First-principles data

| formula | space group | case | functional | remark | top zone-centre optical mode [cm^-1] |
|---|---|---|---|---|---|
| MoNb7Ti4 | I4/mmm, tetragonal | - | SevenNet-l3i5 (machine-learned potential) | without LO-TO splitting | 187 |
| ZnCuZr2 | P4/mmm, tetragonal | - | SevenNet-0 (machine-learned potential) | doubtful: it relaxed to a cell whose proportions differ from the given one's by over 8%; without LO-TO splitting | 161 |
| GaMg3C | Pm-3m, cubic | - | SevenNet-l3i5 (machine-learned potential) | without LO-TO splitting | 567 |
| Al4Ga2La | Cmmm, orthorhombic | - | PBEsol | without LO-TO splitting | 298 |
| Sc2LiNaTe4 | I-4, tetragonal | keeping the NaLiGa2Te4 lattice | HSE06 | without LO-TO splitting | 333 |
| Mg3N2 | P6_3/mmc, hexagonal | - | SevenNet-0 (machine-learned potential) | without LO-TO splitting | 604 |
| Ti2SrC2 | I4/mmm, tetragonal | keeping the SrMn2C2 lattice | r2SCAN | without LO-TO splitting | 667 |
| GaNi2In | P4/mmm, tetragonal | - | vdW-DF2 | without LO-TO splitting | 163 |